## HgZn2SeTe2 (P3m1)
r2SCAN results
lowest optical phonon at the zone centre (negative if imaginary): 25.55 cm⁻¹

## LaTiO3 (P-3m1)
r2SCAN results
net moment: 0.00 μB per atom
expt.: LaTiO3 (phase not stated): saturation moment per atom 0.0014 μB (4.2 K, weak ferromagnet)

## Pb6MgSe7 (R-3m)
MACE-MPA-0 (machine-learned potential) results
energy of formation: -0.65 eV per atom

## Cd4 Se1 Te5 Zn2 (Pmm2)
LDA results
mean electron mass: 0.05 electron masses